Computed values

r2SCAN on r2SCAN+rVV10 geometries run on free-standing (112) slab of tetragonal (P42/nmc) HfO2 with 8 cation layers, indices based on a 3.6 × 3.6 × 5.2 Å unit cell, F substituted for 2 O per 36 Å² on each face, 2 F per O removed (remark: not checked against measurements) finished: energy of the crystal that it was cut from relative to the bulk monoclinic (P21/c) phase = 147.5 meV per cation